{"formula": "tungsten", "case": "migration of the Si_W–V_W pair, path: the lowest for long-range travel", "xc": "RPBE", "remark": "the same calculation in PBEsol missed its lab check", "lowest principal component of the activation elastic dipole tensor, transition state minus the orientation average of the ground state (positive if the crystal expands) [eV]": -5.2, "intermediate principal value of the saddle-point elastic dipole tensor relative to the orientation-averaged ground state (positive = expansive) [eV]": 3.3, "highest principal value of the activation elastic dipole tensor (saddle point minus orientation-averaged ground state, positive for expansion) [eV]": 3.4}
{"formula": "amorphous indium-zinc oxide (1:3 In:Zn)", "case": "O atom (bonded to 4 Zn; 3.13 Å from the defect) at an O vacancy holding one H (charge -1; as H on metal; the missing O was bonded to 1 In and 3 Zn; nearest metals In at 1.4 Å, Zn at 1.8 Å, Zn at 2.1 Å, Zn at 2.7 Å and Zn at 3.3 Å)", "xc": "HSE06 on r2SCAN geometries", "remark": "such values missed their lab check; a learned potential made the glass; it may ionize in a larger cell; metals trap two of the electrons, and in HSE06 such forms are almost never as stable as charge +1", "¹⁷O QCC (C_Q) [MHz]": -2.25}